formula  space group  theory  result
YZn₈  I4/mmm  r²SCAN  energy of formation -0.12 eV per atom
ScMg2Pd2Zn  Pmc21  r²SCAN  permittivity at 633 nm (ε1) -12; permittivity at 633 nm (ε2) 16
CaSc2MoO6  P1  r2SCAN+U  energy of formation -3.22 eV per atom
Tl₃CeSc₂S₆  C2/m  r2SCAN+rVV10  mean electron mass 1.40 electron masses
Y₂ZrRu  Imm2  r²SCAN  states at the Fermi level 0.83 per eV per atom
Sr₃IrO₆  P2₁/c  r²SCAN  elastic constant (C11) 168 GPa; elastic constant (C12) 107 GPa; elastic constant (C13) 71.3 GPa; elastic constant (C22) 181 GPa; elastic constant (C23) 64.5 GPa; elastic constant (C33) 203 GPa
CaMn2Cm2Ti2O12  P1  r2SCAN+U  hole mass (along a) 4.1 m_e
Rb₂N₃  Fdd2  HSE06  calculated band gap 0.00 eV